Simulation summary

| formula | symmetry | theory | mean plasma energy ħω_p [eV] |
|---|---|---|---|
| orthorhombic Ta3B4 | Immm | r²SCAN, from the Fermi surface | 6.03 |
| hexagonal LiPdPt2B | P-62m | r²SCAN+rVV10, from the Fermi surface | 5.07 |
| cubic Mn2AgHg | Fm-3m | r²SCAN, from the Fermi surface | 5.70 |
| orthorhombic Y3Ru2Ge3 | Cmcm | r²SCAN, from the Fermi surface | 2.16 |
| tetragonal LaB5C | P4mm | r²SCAN, from the Fermi surface | 6.30 |